DFT results

Cl3CuKNa (Cmcm, orthorhombic)
functional: r2SCAN shifted to the HSE06 gap
refractive index in the long-wavelength limit: 1.67
electronic contribution to the dielectric constant: 2.78
index of refraction at 589 nm: 1.69
optical anisotropy Δn in the long-wavelength limit: 0.019
refractive-index anisotropy at 589 nm: 0.024
Abbe number: 40

SrPbGeO5 (C2/c)
functional: r2SCAN shifted to the HSE06 gap
refractive index in the long-wavelength limit: 1.95
electronic contribution to the dielectric constant: 3.81
index of refraction at 589 nm: 2.02
optical anisotropy Δn in the long-wavelength limit: 0.057
refractive-index anisotropy at 589 nm: 0.058
Abbe number: 18

BrK5O6 (C2/m, monoclinic)
functional: r2SCAN shifted to the HSE06 gap
refractive index in the long-wavelength limit: 1.72
electronic contribution to the dielectric constant: 2.94
index of refraction at 589 nm: 1.76
optical anisotropy Δn in the long-wavelength limit: 0.020
refractive-index anisotropy at 589 nm: 0.025
direct optical absorption onset E_onset at 1 μm⁻¹: 3.24 eV

C15H11Cl2NO4 (P-1, triclinic)
functional: r2SCAN+rVV10 shifted to the HSE06 gap
refractive index in the long-wavelength limit: 1.78
electronic contribution to the dielectric constant: 3.18
index of refraction at 589 nm: 1.84
optical anisotropy Δn in the long-wavelength limit: 0.259
refractive-index anisotropy at 589 nm: 0.299
Abbe number: 19

C3H7O8Yb (P-1, triclinic)
functional: r2SCAN+rVV10 shifted to the HSE06 gap
refractive index in the long-wavelength limit: 1.53
electronic contribution to the dielectric constant: 2.35
index of refraction at 589 nm: 1.54
optical anisotropy Δn in the long-wavelength limit: 0.175
refractive-index anisotropy at 589 nm: 0.183
Abbe number: 77

Ba2Fe2NP2 (C2/m, monoclinic)
functional: r2SCAN shifted to the HSE06 gap
refractive index in the long-wavelength limit: 3.46
electronic contribution to the dielectric constant: 12.0
index of refraction at 589 nm: 3.80
optical anisotropy Δn in the long-wavelength limit: 0.551
refractive-index anisotropy at 589 nm: 1.242
direct optical absorption onset E_onset at 1 μm⁻¹: 1.32 eV

K4(Se2)(SeH)2 (C2/m)
functional: r2SCAN+rVV10 shifted to the HSE06 gap
refractive index in the long-wavelength limit: 1.86
electronic contribution to the dielectric constant: 3.47
index of refraction at 589 nm: 1.93
optical anisotropy Δn in the long-wavelength limit: 0.170
refractive-index anisotropy at 589 nm: 0.183
direct optical absorption onset E_onset at 1 μm⁻¹: 2.62 eV

AcNOYb (Pca21, orthorhombic)
functional: r2SCAN shifted to the HSE06 gap
refractive index in the long-wavelength limit: 3.09
electronic contribution to the dielectric constant: 9.56
index of refraction at 589 nm: 2.19
optical anisotropy Δn in the long-wavelength limit: 0.152
refractive-index anisotropy at 589 nm: 0.262
direct optical absorption onset E_onset at 1 μm⁻¹: 0.87 eV